Simulation summary

Crystal	Space group	Case	Theory	Remark	Result
CHCHCHCHCHCH* + O* → CHCHCHCHCHC* + OH* step on the (111) surface of Rh	-	-	harmonic transition-state theory on rev-vdW-DF2	this method missed its lab check on barriers	log10 of the forward rate coefficient in s⁻¹ per surface site at 200 °C, for unit coverages of the reactants 0.1; log10 of the forward rate coefficient in s⁻¹ per surface site at 300 °C, for unit coverages of the reactants 2.4; log10 of the forward rate coefficient in s⁻¹ per surface site at 400 °C, for unit coverages of the reactants 4.1; log10 of the site-normalized backward rate constant in s⁻¹ at unit coverages, 300 °C 2.5
otherwise uncovered Si₀.₅Ge₀.₅(001)-2×1, commensurate with the silicon lattice at −2.0% strain	-	reaction H* + H* → H2(g) (recombinative desorption) at the two atoms of one dimer (Si-H and Ge-H), 2.36 nm² slab cell	transition-state theory on r²SCAN+rVV10	this method missed its lab check on barriers; a higher saddle may lie on the way; one random arrangement of the alloy; other bonds change too; the reference surface relaxed to a lower form; the surface rearranged as it relaxed	log10 of the rate constant in s⁻¹ at 400 °C -1.6; log10 of the rate constant in s⁻¹ at 600 °C 1.9; log10 of the rate constant in s⁻¹ at 800 °C 4.1; log10 of the rate constant in s⁻¹ at 1000 °C 5.6
the reaction CCHCHCC* → CCHCHC* + C* on Ir(211)	-	-	non-spin-polarized r²SCAN+rVV10//rev-vdW-DF2	the same calculation in rev-vdW-DF2 missed its lab check; these minima needn't be the lowest	activation barrier of the forward step, referenced to the local minimum just before the saddle point 0.998 eV; reverse barrier from the local minimum just after the transition state 0.093 eV
a-SiO₂ (4.1 OH/nm²)	-	reaction O-H* + Ru(dmpd)2 → O-Ru(dmpd)* + Hdmpd (Ru(dmpd)2 = bis(2,4-dimethylpentadienyl)ruthenium), lateral cell area 1.45 nm², under 10 Pa of gas	transition-state theory on optB88-vdW//r²SCAN+rVV10	not checked against measurements; one patch of a glass that a learned potential made; the slab has a lower form	Arrhenius desorption energy E_des of the gaseous product, T = 250 °C 1.52 eV; log10 of the desorption rate constant of the gaseous product in s⁻¹ at 250 °C 5.0
a-InZnO (In:Zn = 1:3)	-	H atom (neighbours Zn at 1.71 Å (which has 3 O), Zn at 1.72 Å (3 O); nearest O at 2.79 and 2.88 Å) at an O vacancy holding one H (charge -1; as H on metal; the missing O was bonded to 1 In and 3 Zn; nearest metals Zn at 2.0 Å, Zn at 2.1 Å, Zn at 2.4 Å, In at 2.5 Å and Zn at 3.1 Å)	HSE06 on r²SCAN geometries	such values missed their lab check, which had only other elements; a learned potential made the glass; it may ionize in a larger cell; metals trap two of the electrons, and in HSE06 such forms are almost never as stable as charge +1; includes a lasting rearrangement of the glass	²H quadrupole coupling constant C_Q 0.043 MHz; electric-field-gradient (EFG) asymmetry η 0.78
gas-phase reaction AlMe2(acac) → AlMe(acac) + Me	-	acac: acetylacetonato	a collision-limit estimate on ωB97M-V//PBE0-D3(BJ)	not checked against measurements	log10 of the upper limit to the high-pressure-limit rate constant (s⁻¹) at 200 °C -23.6; log10 of the upper limit to the high-pressure-limit rate constant (s⁻¹) at 300 °C -16.3; log10 of the upper limit to the high-pressure-limit rate constant (s⁻¹) at 400 °C -11.1
gas-phase reaction SiMe3(hmds) → SiMe3 + hmds	-	hmds: bis(trimethylsilyl)amido	a collision-limit estimate on PBE0-D3(BJ)	not checked against measurements	log10 of the upper limit to the high-pressure-limit rate constant (s⁻¹) at 200 °C -25.9; log10 of the upper limit to the high-pressure-limit rate constant (s⁻¹) at 300 °C -17.6; log10 of the upper limit to the high-pressure-limit rate constant (s⁻¹) at 400 °C -11.7
decomposition of surface-bound PH₂ to PH* and H* on Ru/Si-terminated CsCl-type RuSi (110)	-	-	r²SCAN+rVV10//rev-vdW-DF2	not checked against measurements	reaction energy with each species adsorbed separately 0.27 eV
Sn₄Pd	#68	r2SCAN-relaxed structure, c < a < b	GGA-PBEsol	-	ballistic conductance per unit area across the (111) plane 0.430 ×10¹⁵ S/m²
W-substituted β-Ga₂O₃ (C2/m, W on Ga sites, W/(W+Ga) = 4.17 at.%, 1.6×10²¹ cm⁻³)	-	r2SCAN cell dimensions of the dopant-free crystal, periodic neutral dopants on 6-coordinate sites with O ligands, local point group m, spin-orbit effects excluded	r²SCAN	not checked against measurements; dopant states pin the Fermi level, so the carrier count is an estimate	mean energy of the majority-spin W d level in the conduction band (above the valence band edge) 3.42 eV; bottom of the majority-spin W d level in the conduction band (above the valence band edge) 3.31 eV; top of the majority-spin W d level in the conduction band (above the valence band edge) 3.52 eV; filling of the majority-spin W d level in the conduction band 91 %; share on W of the majority-spin W d level in the conduction band 77 %
rutile SnO2	P42/mnm	Y on Sn's site, charge -1, no free-carrier scattering, averaged over directions	HSE06 (partly with r²SCAN force constants) + T-matrix and Boltzmann transport	the same calculation in r2SCAN missed its lab check on dopants that give free carriers; the defect's scattering is probably a little low	n_defect for a 10% reduction in κ_L at 300 K 6.5e+19 cm^-3
interstitial O in a non-crystalline In-Ga-Zn mixed oxide (In:Ga:Zn = 3:1:1 by moles of metal)	-	at a site where it rests at charge 0 as a peroxide ion, with O bonded to In at 2.16 Å, In at 2.19 Å, and O bonded to In at 2.16 Å, In at 2.19 Å, Zn at 2.48 Å, Fermi level at the conduction band minimum, against ½O2	HSE06	a learned potential made the glass; not checked against measurements, and a related check on crystals missed; one site in one model	charged-state formation energy (q = 0) 0.95 eV; charged-state formation energy (q = -2) -0.33 eV
aluminium arsenide	#216	shear plane (111), shear direction [112̄], remaining stresses zero	r²SCAN	-	strain energy at 21% shear strain 90.6 meV per atom; strain energy at 24.5% shear strain 118.4 meV per atom; strain energy at 28% shear strain 148.4 meV per atom; strain energy at 31.5% shear strain 180.5 meV per atom; strain energy at 35% shear strain 214.0 meV per atom; strain energy at 38.5% shear strain 248.6 meV per atom
Ta(CH₃)₃Cl₂(a) + H(a) → Ta(CH₃)₂Cl₂(a) + CH₄(a) on Al₃Ta(110) (Al-terminated)	-	-	rev-vdW-DF2	this method puts whole depositions too far uphill; an adsorbed state has a lower form, perhaps behind a barrier	reaction energy with each species adsorbed separately -2.41 eV
the gas-phase dissociative ionization e⁻ + CHBr3 → CBr3 + H⁺ + 2 e⁻	-	-	ωB97M-V//ωB97X-D3(BJ)	-	reaction threshold energy from thermochemistry at 0 K 17.43 eV
amorphous InGaZnO4 (cooled at 270 K/ps)	-	In atom (neighbours O at 2.12, 2.18, 2.22, 2.36 and 2.41 Å; H at 2.16 Å; nearest metal Ga at 2.93 Å; 2.11 Å from the defect) at an O vacancy holding one H (charge 0; as H on metal; the missing O was bonded to 1 In, 1 Ga and 2 Zn; nearest metals Zn at 1.7 Å, In at 2.1 Å, Ga at 2.3 Å, Zn at 2.4 Å and In at 3.4 Å)	LAK on r²SCAN geometries	a learned potential made the glass; it may ionize in a larger cell; this form is never the stable one in HSE06	s-projected atomic spin population (PAW sphere) 0.061 electrons; p-orbital spin population in the atom's PAW sphere 0.052 electrons; d-orbital spin population in the atom's PAW sphere 0.005 electrons
GaAs	F-43m	ordered alloy with C on 1 of 8 Ga sites, neutral Ga7CAs8 cell of symmetry F-43m, in shear on (111) along [11-2], other stresses relaxed	r²SCAN	-	strain energy at 1.4% shear strain 0.5 meV per atom; strain energy at 3.5% shear strain 2.9 meV per atom; strain energy at 7% shear strain 11.1 meV per atom; strain energy at 10.5% shear strain 24.0 meV per atom; strain energy at 14% shear strain 40.8 meV per atom; strain energy at 17.5% shear strain 60.8 meV per atom
clean Si(001)-(2×1) under +1.5% biaxial strain	-	reaction As (adatom) + Si (top layer) → As (top layer) + Si (adatom) (an adatom's exchange into the top layer), 2.44 nm² slab cell	HSE06-D3(BJ)//r²SCAN+rVV10	not checked against measurements; a bare dimer is flat rather than buckled in some state; a structure isn't fully relaxed; on this stretched face a flat dimer may be lower; the path was followed in a higher electronic state	E_act 1.17 eV; reverse reaction barrier measured from an intermediate 1.45 eV
dissociative electron attachment to gas-phase ReO₃H yielding O⁻ and ReO₂H	-	-	r²SCAN-D4//ωB97X-D3(BJ)	not checked against measurements; a ground state's spin is unsure	reaction threshold energy from thermochemistry at 0 K 5.49 eV
δ-Ni₂Si(100) slab in which one Si atom 3.1 Å below the Ni-terminated surface is replaced by Mo	-	axes chosen so that b < a < c	rev-vdW-DF2	this method missed its lab check on pure metals; reference state: metastable, as a structure with a displaced host atom lies lower	ΔE_seg (this site minus the equivalent site at 3.5 Å depth) 0.11 eV
freestanding 6-cation-layer (001) slab cleaved from bulk C2/m β-Ga₂O₃	-	indexed on a 12.2 × 3.0 × 5.8 Å cell, 2×1 cell, with 1 × (O added as a peroxide) on each face per 37 Å² cell	r²SCAN+rVV10	not checked against measurements	ECoN in cation layer 1 from the surface (mean of both sides) 4.6; ECoN in cation layer 2 from the surface (mean of both sides) 4.9; ECoN in cation layer 3 from the surface (mean of both sides) 4.9
gas-phase dissociative ionization e⁻ + BMe2F → BMeF + CH3⁺ + 2 e⁻	-	-	CCSD(T)//ωB97X-D3(BJ)	not checked against measurements	reaction threshold energy from thermochemistry at 0 K 14.31 eV
substitutional Cl at the Si site 3.3 Å below the Ni/Si-terminated NiSi(010) surface	-	axes chosen so that b < a < c	r²SCAN+rVV10 on rescaled rev-vdW-DF2 geometries	the same calculation in rev-vdW-DF2 missed its lab check on pure metals	Cl-for-Si substitutional energy with μ(Cl) = E(HCl, gas) − ½E(H₂, gas) and μ(Si) = E(solid Si) per atom 3.25 eV; ΔE_seg (this site minus the equivalent site at 5.0 Å depth) 0.01 eV
Ta₂O₅ (amorphous)	-	reaction Ta-O + HF → Ta-F + H-O of one molecule with one Ta-O bond, lowest value found among bonds of this type	r²SCAN+rVV10	this method missed its lab check on reaction energies; a learned potential made the glass; the search is unsure in glasses with a metal; the attacked bond doesn't fully break	energy change on reaction, starting from the free gas and the gas-free glass (negative when favoured) -1.42 eV
loss of one H atom from adsorbed SiH₃CH₂CHCH₂ to the surface, forming SiH₂CH₂CHCH₂* and H*, on Si-terminated CoSi₂(111)	-	-	r²SCAN+rVV10//rev-vdW-DF2	the same calculation in rev-vdW-DF2 missed its lab check	activation energy from the adsorbed reactant 0.47 eV; apparent activation barrier, referenced to the gas-phase reactant -0.52 eV
4H-carborundum	-	platinum incorporated on the carbon sublattice (Pt(C)), Wyckoff 2a site, 4-fold coordinated by Si, mean neighbour distance 1.89 Å	r²SCAN with HSE06 band edges	such peaks were too low in GaN	vertical emission energy for radiative hole capture by the +1 state 1.54 eV
amorphous InGaZnO_x (In/Ga/Zn molar ratio 1/3/2)	-	O atom (of a hydroxyl; neighbours Zn at 2.00 Å (which has 4 O), Zn at 2.06 Å (4 O), In at 2.26 Å (5 O); H at 1.000 Å; 1.0 Å from the defect) at interstitial H (charge +1; as a hydroxyl; nearest metals Zn at 2.5 Å, In at 2.5 Å, Ga at 2.5 Å, Zn at 2.6 Å and In at 2.7 Å)	r²SCAN with half a core hole	such values missed their lab check; a learned potential made the glass	O K-edge absorption onset shift relative to the same atom without the defect 2.17 eV; centre-of-gravity shift of the O K-edge absorption spectrum with respect to the same atom in the defect-free cell 1.68 eV
gas-phase dissociation GaMe(tBu) → Ga(tBu) + CH3	-	-	PBE0-D3(BJ)//ωB97X-D3(BJ)	not checked against measurements	D_0 1.50 eV
gaseous Li(OAc)⁺	-	doublet, cation of: (acetato)lithium	ωB97X-D3(BJ)	-	smallest lithium–oxygen internuclear separation (central atom to ligand) 2.050 Å; max. central atom-ligand distance d(Li-O) 2.102 Å; O-Li-O bond angle 58 deg
amorphous InGaZnO_x (In/Ga/Zn molar ratio 4/2/3)	-	O atom (bonded to 2 In and 2 Zn; 2.98 Å from the defect) at interstitial H (charge +1; as a hydroxyl; nearest metals Zn at 2.2 Å, Zn at 2.6 Å, In at 2.6 Å, In at 2.7 Å and In at 2.8 Å)	HSE06 on r²SCAN geometries	such values missed their lab check; a learned potential made the glass; the sign means little, as η is near 1	C_Q (e²qQ/h) of ¹⁷O -1.95 MHz
W substituting for Ti at the (011) twin boundary in C54 TiSi₂	-	0.88 at./nm² of solute, a < b < c	r²SCAN	the solute's site lies off the boundary plane	nearest-neighbour W–Si spacing (minimum) 2.49 Å; QTAIM (Bader) atomic charge of the W solute 0.12 e; GB expansion along the plane normal, referenced to the clean GB -0.01 Å
Si(100)-(2×1), with one H on each dimer atom	-	reaction Si-H* + butanal → Si-(butanal·H)*, 1.18 nm² cell	r²SCAN+rVV10	-	d_H-C (new bond, product state) 1.10 Å; d_O-Si (new bond, product state) 1.65 Å